Calculated properties

Calculations on Ta₂MoCo in P4/mmm with r²SCAN yield a mean Bader basin volume (Ta) of 15.2 Å³, a mean Bader basin volume (Mo) of 17.2 Å³ and a mean Bader basin volume (Co) of 15.0 Å³.

Calculations on BaMg₈Zn₄ in I4/mmm with r²SCAN yield an elastic constant (C11) of 98.4 GPa, an elastic constant (C12) of 14.1 GPa, an elastic constant (C13) of 20.1 GPa, an elastic constant (C33) of 89.1 GPa, an elastic constant (C44) of 22.5 GPa and an elastic constant (C66) of 33.1 GPa.

With r²SCAN, we obtain for Ca₂PtCu₂ in Immm an interband ε2 (3 eV) of 9.5 and an interband ε2 (5 eV) of 4.8.

With r²SCAN, we obtain for Sm₅As₂O₁₀Cl in C2/m an electron effective mass of 0.88 m_e.